{"compound": "K4CdAsP", "space_group": "P21/m, #11", "method": "DFT-r2SCAN", "cell volume per atom [Å³/atom]": 37.3}
{"compound": "W3Sn2", "space_group": "Cmcm, #63", "system": "NM calculation", "method": "DFT-r2SCAN", "volumetric mass density [g/cm3]": 12.73, "cohesion energy [eV atom⁻¹]": 5.98, "DOS at E_F [per eV per atom]": 0.424}
{"compound": "Ag2CdSnTe4", "space_group": "I-42m, #121", "method": "r²SCAN+rVV10", "volumetric mass density [g/cm3]": 5.97, "energy above the lowest-energy combination of other phases [meV atom⁻¹]": 26, "cohesion energy [eV atom⁻¹]": 2.87}
{"compound": "Sc27WIn6Al20", "space_group": "Pm-3m, #221", "method": "DFT-PBEsol", "bulk modulus K [GPa]": 83}
{"compound": "RbKAuBi", "space_group": "P21/m", "method": "DFT-HSE06", "theoretical smallest direct gap [eV]": 1.47, "theoretical SOC-corrected band gap [eV]": 1.20}
{"compound": "MgSc3GeN5", "space_group": "P3m1", "method": "DFT-r2SCAN", "cell volume per atom [Å³/atom]": 11.7}
{"compound": "Ba2FeRh4B4", "space_group": "Fmmm, #69", "method": "DFT-r2SCAN", "site magnetic moment (max.) [μB]": 2.45, "magnetization [T]": 0.00, "absolute value of the spin polarization at E_F [%]": 0.00, "energy of the lowest non-ferromagnetic order relative to the ferromagnetic state [meV per magnetic atom]": -54}
{"compound": "Ga2MoO5", "space_group": "P21/c, #14", "method": "DFT-r2SCAN", "enthalpy of formation [eV atom⁻¹]": -2.07}
{"compound": "La2PdAg2Bi4", "space_group": "P4/nmm, #129", "method": "r²SCAN+rVV10", "enthalpy of formation [eV atom⁻¹]": -0.58}
{"compound": "CrZn3P4", "space_group": "P1, #1", "method": "r²SCAN+rVV10", "remark": "the magnetic order is undecided", "magnetic moment per atom [μ_B/atom]": 0.10}
{"compound": "Zn2Nb2Te5", "space_group": "P-3m1, #164", "method": "r²SCAN+rVV10", "cell volume per atom [Å³/atom]": 24.1}
{"compound": "Hf2Ni6Ga5", "space_group": "Pm-3", "method": "DFT-r2SCAN", "magnetic moment per atom [μ_B/atom]": 0.00}